Simulation summary

HISS gives the (C(O) + H(i)) complex in hafnium zirconate (HfZrO4) (space group Pc, No. 7) (O site, 2 Hf + 2 Zr neighbours at a mean 2.19 Å, net moment 1 μB at charge -2 and 0 μB at charge -3, metastable form at charge -2) (remark: one charge is never the lowest (negative U); the host also self-traps holes; such barriers missed their lab check, and real ones can be far lower) a Marcus barrier height for hole trapping at the defect with charge -3 of 1.63 eV. HISS gives the (Ca(Ga) + Mn(Ga)) complex in wurtzite gallium(III) nitride (μ_tot(q = +1) = 2 μB, μ_tot(q = 0) = 3 μB) (remark: such barriers missed their lab check, and real ones can be far lower) a Marcus barrier height for electron trapping at the defect with charge +1 of 2.10 eV, a height of the crossing point above the initial-state minimum in the configuration coordinate diagram, hole capture at q = 0 of 0.02 eV and a Marcus barrier height for hole trapping at the defect with charge 0 of 0.00 eV.